First-principles data

| compound | symmetry | case | functional | remark | calculated band gap Eg [eV] | measured |
|---|---|---|---|---|---|---|
| monoclinic C7H7NO2Se4 | P21/c, no. 14 | - | HSE06+D3 | - | 2.23 | - |
| Si5Ge4Sn | Imm2 | - | HSE | - | 0.67 | - |
| tetragonal europium iridium antimonide (EuIr2Sb2) | I4/mmm, no. 139 | - | HSE | - | 0.00 | - |
| hexagonal Sc2V3Fe intermetallic | P63/mmc, no. 194 | in the unit cell of Sc2Mn3Fe | HSE | - | 0.00 | - |
| LaAu6Si2 | P4/mmm | -1.6% biaxial strain in the (001) plane | r2SCAN+rVV10 | - | 0.00 | - |
| WPO4 | Cmcm | at 15 GPa | r²SCAN | doubtful: a missing or small moment may come from starting with too little spin, or none | 0.00 | - |
| tetragonal URhGa5 intermetallic | P4/mmm, no. 123 | - | HSEsol | - | 0.00 | - |
| triclinic Na2Ba2UO2S4 | P-1, no. 2 | (001) plane strained biaxially by +3% | HSE | - | 2.65 | - |
| Hg2SnSTeSe | Cmcm | - | r2SCAN+rVV10 | - | 0.00 | - |
| Nb5Mo | P-3m1 | - | HSE | - | 0.00 | - |
| SnSb4Te7 | P-3m1 | - | LDA | doubtful: the gap is so narrow that the bands may be crossed or inverted | 0.12 | - |
| Cs2RbCrF6 | Fm-3m | - | HSE | - | 5.96 | - |
| La4RhAg3 | Pmm2 | - | mBEEF | - | 0.00 | - |
| TiNi6Ga | P4/mmm | - | HSE | - | 0.00 | - |
| monoclinic ordered In0.625Al0.125Ga0.25P0.125As0.875 | Pm, no. 6 | - | evGW@r2SCAN | - | 0.80 | - |
| orthorhombic cobalt germanide (Co7Ge) | Pmm2, no. 25 | - | PBEsol+DMFT | - | 0.00 | - |
| orthorhombic Sn2ZnS2Se | Cmc21, no. 36 | - | r2SCANh | - | 1.67 | - |
| orthorhombic moly disilicide (MoSi2) | Pnma, no. 62 | - | HSE | - | 0.00 | - |
| rhombohedral Rh2RuAl4 intermetallic | R3m, no. 160 | - | HSE | - | 0.00 | - |
| Cd6Zn2Se5Te3 | P3m1 | - | optB88-vdW | doubtful: the gap is so narrow that the bands may be crossed or inverted | 0.05 | - |
| monoclinic W2Ru4IrPt intermetallic | C2, no. 5 | chemically ordered, C2 | r2SCAN+D3(BJ)-ATM+SOC | - | 0.00 | - |
| Ga2GeO5 | Pnnm | at 20 GPa | HSE | - | 5.05 | - |
| MnP-type palladium monosilicide | Pnma, no. 62 | pressurized to 3 GPa | HSE12 | - | 0.00 | PdSi (B31, Pnma) at ambient pressure: band gap 0 eV (a metal, no gap) |
| trigonal ordered MgS0.5Se0.25Te0.25 | P3m1, no. 156 | - | LDA | - | 1.08 | - |
| triclinic Cu2CdGeS2Te2 | P1, no. 1 | - | HSE | - | 0.61 | - |
| monoclinic CaV2O2F8 | C2/m, no. 12 | pressurized to 1 GPa | HSE | - | 4.97 | - |
| trigonal PbGeSeO6 | P312, no. 149 | - | AM05 | - | 1.71 | - |
| GeO2 | P21/c | on the lattice of TiO2 | HSE | - | 3.06 | unstrained GeO2 (rutile, P42/mnm): band gap 4.68 eV |
| cubic CePt4In intermetallic | F-43m, no. 216 | (001) plane strained biaxially by +1% | GGA-PBEsol | - | 0.00 | unstrained CePt4In (cubic, F-43m): band gap 0 eV (a metal, no gap) |
| monoclinic Pt2NiAgCo8 intermetallic | P2/m, no. 10 | - | HISS | - | 0.00 | - |
| trigonal GeSi3C3Sn | P3m1, no. 156 | uniaxial strain ∥ [0001]: -3%, transverse dimensions constant | HSE | - | 0.00 | - |
| alpha-La2WO6 | - | (001)-plane biaxial strain: -2.25%, cell clamped out of plane | HISS | - | 5.14 | - |